First-principles data

GGA-PBEsol predicts that a (100)-oriented surface of orthorhombic titanium orthosilicate (No. 65) (12.5 Å film) has an ionization energy of 7.6 eV. revPBE gives the (100) surface of rutile SnO2 (P42/mnm) (11.9 Å film) an ionization energy of 7.9 eV. As measured, SnO2 (P42/mnm) has an ionisation energy of 7.9 eV. HSEsol gives the (10-10) surface of wurtzite InN (P63mc) (12.2 Å film) an ionization energy of 5.8 eV. HSE06@PBE predicts that a (010)-oriented surface of alpha-stannous sulfide (8.1 Å film) has an ionization energy of 5.5 eV. When SnS (Pnma) is measured, the ionisation energy is 4.71 eV (single crystal, 300 K, XPS). optB88-vdW predicts that a (111)-oriented surface of cubic diamond (carbon) (8.2 Å film, hydrogen-capped) has an ionization energy of 3.8 eV. PBE+D3 gives a (11-20)-oriented surface of rhombohedral ZnCdSeTe (No. 160) (6.4 Å film) an ionization energy of 5.4 eV. r²SCAN predicts that a sheet of rhombohedral chromium silicon tritelluride (No. 148) (1 layer) has an ionization energy of 5.2 eV. HSE gives a (10-11)-oriented surface of trigonal titanium(IV) oxide (No. 152) (3.9 Å film) an ionization energy of 8.5 eV. As measured, TiO2 (phase not stated) has an ionisation energy of 7.3 eV. GGA-PBEsol gives a sheet of monoclinic PtSnS2Se2 (No. 6) (2 layers) (remark: doubtful) an ionization energy of 5.9 eV. PBE+D3(BJ) predicts that a sheet of InS (P63/mmc) (2 layers) has an ionization energy of 6.1 eV. GGA-PBEsol gives a (0001)-oriented surface of quartz (silicon(IV) oxide) (No. 154) (9.1 Å film) an ionization energy of 8.4 eV. In experiments on SiO2 (amorphous), the ionisation energy is 9.4 eV. GGA-PBE gives a (11-20)-oriented surface of rhombohedral Hg2AsI (No. 160) (6.7 Å film) an ionization energy of 5.4 eV.